Simulation summary

Hf₃TiPo₂ (P4mm, No. 99)
functional: r2SCAN+D4
formation enthalpy: -0.36 eV/atom

LaY₃Se₄ (101̄2) (P6₃/mmc, No. 194)
functional: r2SCAN+rVV10
WF: 2.92 eV

MnFe₄Ga (122̄) (P1̄, No. 2)
functional: r2SCAN
WF: 4.56 eV

Ca₆Ag₂SnTe₃ (C2/m, No. 12)
functional: r2SCAN+rVV10
formation enthalpy: -1.02 eV/atom

Cd8SnSi3O16 (C222)
functional: HSE06
formation enthalpy: -1.73 eV/atom

BaCa2Os4Si4 (I4mm)
functional: r2SCAN
formation enthalpy: -0.52 eV/atom

TiNiGe (Pnma, No. 62)
functional: r2SCAN
bulk modulus B: 172 GPa

LiZr₃Zn₂N (Fd3̄m, No. 227)
functional: r2SCAN, with faces that a learned potential relaxed and DFT didn't
5 nm particle formation energy from slabs optimized with a machine learning potential rather than DFT: -0.516 eV/atom

K₁₅CuSi₁₆O₁₆N₁₆ (P1, No. 1)
functional: r2SCAN
shear modulus μ: 50 GPa
E: 129 GPa

Ti₃CN (P3₁12, No. 151)
functional: r2SCAN
formation enthalpy: -1.32 eV/atom

La4GeN3 (P21/m), (103) surface
functional: r2SCAN
molecular NH₃ adsorption energy (DFT, r2SCAN): -0.95 eV

CsNi3Sc12Ge3Te12 (P-62m)
functional: r2SCAN
total magnetic moment per atom: 0.00 μB/atom

CsNbWO5F2 (P21), (001) surface
functional: r2SCAN+rVV10
specific surface energy: 0.39 J/m²

tin monotelluride (SnTe) (P6₃/mmc, No. 194)
functional: HSE06
computed band gap: 0.00 eV
observed: SnTe (rock salt): band gap 0.18 eV (300 K, direct)

Ni₆GaO₈ (Fm3̄m, No. 225)
functional: r2SCAN
remark: the magnetic order is undecided
total magnetic moment per atom: 0.07 μB/atom

Ni₂CuAl₃ (Cmmm, No. 65)
functional: r2SCAN
shear modulus μ: 77 GPa
E: 200 GPa

CaZr₃C₂N₂ (R3̄m, No. 166)
functional: r2SCAN
volume: 13.2 Å³ per atom

neodymium hafnium oxide pyrochlore
functional: r2SCAN
remark: 4f moments left out
total magnetic moment per atom: 0.00 μB/atom

KGd3O2NBr3 (Fmmm)
functional: r2SCAN+rVV10
total magnetic moment per atom: 0.00 μB/atom

MgTi₃C₂N₂ (P6₃/mmc, No. 194), spin-paired calculation
functional: r2SCAN
volume: 10.0 Å³ per atom

In₂Se₂S (I4₁md, No. 109)
functional: a search for surface states (r2SCAN+rVV10)
computed total in-gap energy width of surface states: 1.82 eV

Nd₂Rh₂Al (111) (Fdd2, No. 43)
functional: RPBE
adsorption energy of atomic nitrogen at the GGA-RPBE level: -1.01 eV

Mg₂Zn₅AlOF₁₅ (Pmm2, No. 25)
functional: r2SCAN
volume: 11.1 Å³ per atom

Ca₆La₆NiGe₁₁ (P2₁/m, No. 11)
functional: r2SCAN
shear modulus μ: 33 GPa
E: 82 GPa

strontium metatantalate (SrTa₂O₆) (Pbcn, No. 60), (010) slab, against: SiC
functional: r2SCAN
remark: about 0.6 eV less on a face of like energy
semilocal ionization energy: 7.81 eV
semi-local DFT electron affinity (EA): 2.87 eV

LaTa3O9 (P21/m)
functional: r2SCAN
self-trapping energy EST of a hole: 1.03 eV
energy of the self-trapped hole level above the valence band maximum: 2.42 eV

KLiY₂Ge₂S₆ (P2₁/m, No. 11)
functional: r2SCAN+rVV10
total magnetic moment per atom: 0.00 μB/atom

Nb3TeS3 (P63/m)
functional: r2SCAN+rVV10
bulk modulus B: 73 GPa

BeWN₂ (202̄1) (P6₃mc, No. 186)
functional: r2SCAN+rVV10
remark: may be polar
specific surface energy: 2.97 J/m²

Y₄N₂Po₃ (C2/m, No. 12), elements: metals
functional: r2SCAN
lowest E_f (antisite pair): 4.89 eV

CuNiTe (P4/nmm, No. 129)
functional: r2SCAN
shear modulus μ: 36 GPa
E: 98 GPa

NiV3O6 (R3), neutral O vacancy
functional: r2SCAN with the RPA's correction
V_O formation energy (RPA-corrected): 5.09 eV